Simulation summary

r2SCAN meta-GGA predicts that ZrGeSiN4 (Imma) has a ρ of 5.489 g/cm^3, a mean nearest-neighbour distance of 1.886 Å, a unit-cell parameter a of 5.950 Å, a b-axis lattice constant of 5.970 Å, a c of 8.449 Å and a Zr-site bond length averaged over the 6 nearest neighbours of 2.155 Å.